First-principles data

## amorphous In-Zn oxide (In:Zn = 1:2), Zn atom (bonded to 5 O; to 4 O without the defect; 3.16 Å from the defect) at interstitial H (charge -1; as a hydroxyl; nearest metals Zn at 2.5 Å, In at 2.8 Å, Zn at 2.9 Å, Zn at 3.1 Å and In at 3.1 Å)
HSE06 on r2SCAN geometries results
remark: such values missed their lab check; a learned potential made the glass; it may ionize in a larger cell; metals trap two of the electrons, and in HSE06 such forms are almost never as stable as charge +1
quadrupole coupling C_Q of ⁶⁷Zn: -30.5 MHz